HfZrO4 (HZO) (I4_1/a); hybrid DFT (HSE06); calculated widest gap near the Fermi level: 5.973 eV; calculated gap between filled and empty levels: 5.973 eV
KSn2Cl5 (Fmmm), neutral Li in an interstitial position, supercell size: 32 atoms; PBEsol0; calculated widest gap near the Fermi level: 2.350 eV; calculated gap between filled and empty levels: 1.826 eV; net spin moment of the cell: 1 μB; largest spin moment on one atom: 0.339 μB